First-principles data

Compound & Space group & System & Theory & Result \\
\hline
rhombohedral CoBa2B2O6 & R-3m & - & optB88-vdW & calculated bandgap energy 0.0 eV \\
monoclinic SnGePb4 & Cm & -2% uniaxial deformation along [010] & r2SCAN & DOS within ~0.2 eV of EF 0.201 states/eV per atom; strain energy Es 1.595 meV/atom; uniaxial normal stress (compression negative) -0.677 GPa \\
orthorhombic PtHfGe & Pnma & - & r2SCAN & average volume per atom 17 A^3/atom \\
rhombohedral Ge5SSe3Te & R3m & at p = 8 GPa & PBEsol & average volume per atom 20 A^3/atom \\